Calculated properties

Compound & Symmetry & System & Functional & Result \\
\hline
Zn6S5Te & R3 & P substituting for S (site 3 of 3), 1 in 20 & r2SCAN & cell length a 6.727 Å; unit-cell edge length c 19.23 Å; mean dopant–neighbour distance over the 4 closest atoms 2.302 Å; volumetric strain based on volume per atom 0.024 % \\
LaCuRhGe2 & I-4m2 & (100) surface, 8.4 Å film & PBEsol & calculated E_gap 0.0 eV \\